Computed values

PBEsol predicts that the neutral Zr vacancy (V_Zr) in reidite (zirconium silicate) (I4_1/a) (24-site supercell, all Δμ = 0 relative to the elemental phases) (remark: doubtful) has a formation energy of 17.04 eV.
SevenNet-l3i5 (machine-learned potential) gives neutral interstitial C (C_i) in A15 AlMo3 (32-atom host supercell, Mo-rich regime) a formation energy of 2.29 eV.
MACE-MPA-0+D3(BJ) (machine-learned potential) gives the neutral Nb vacancy (V_Nb) in yttrium niobate (P2_1) (24-site supercell, all Δμ = 0 relative to the elemental phases) a formation energy of 12.91 eV.
LDA predicts that neutral interstitial Pd (Pd_i) in PdS6Ta2 (C2/m) (27-site supercell, all Δμ = 0 relative to the elemental phases) (remark: doubtful: it includes the strain energy of another functional's geometry) has a formation energy of -0.25 eV.
r2SCAN gives the neutral K vacancy (V_K) in AsKSn (P6_3mc) (24-site supercell, all Δμ = 0 relative to the elemental phases) a formation energy of 1.87 eV.
MACE-MPA-0 (machine-learned potential) gives neutral La on the Gd site (La_Gd) in lanthanum gadolinium oxide (P3m1) (biaxially strained by +1% in the (0001) plane, supercell of 30 atoms, pure-element chemical potentials) a formation energy of -0.14 eV.
PET-MAD-S 1.6 (machine-learned potential) gives neutral interstitial H (H_i) in tungsten mononitride (P6_3/mmc) (36-atom host supercell, N-rich regime) a formation energy of 1.94 eV.
PBEsol gives neutral interstitial Li (Li_i) in schafarzikite-type zinc antimonite (28-site supercell, all Δμ = 0 relative to the elemental phases) (remark: doubtful: the cell isn't fully relaxed) a formation energy of 0.11 eV.
MACE-MPA-0 (machine-learned potential) gives neutral interstitial Ca (Ca_i) in CaLiSb (P4/nmm) ((001) biaxial strain ε = +1% (indexed on the ordered crystal's axes), 24 atoms per cell, elemental reference states) a formation energy of 2.28 eV.
MACE-MPA-0 (machine-learned potential) predicts that the neutral O vacancy (V_O) (next to 2 Sb and 1 Ta) in O5SbTa (Pm) (28-site supercell, all Δμ = 0 relative to the elemental phases) (remark: doubtful) has a formation energy of 3.15 eV.
PBEsol+D3(BJ) predicts that the neutral Al vacancy (V_Al) (site 1 of 3) in ordered Ga0.5Al0.5As (Cm) (36-site supercell, all Δμ = 0 relative to the elemental phases) (remark: doubtful: it includes the strain energy of another functional's geometry) has a formation energy of 3.91 eV.
rev-vdW-DF2 predicts that the neutral Se vacancy (V_Se) (site 3 of 4) in Mo2NbSe8W (P-6m2) (36-site supercell, all Δμ = 0 relative to the elemental phases) has a formation energy of 3.09 eV.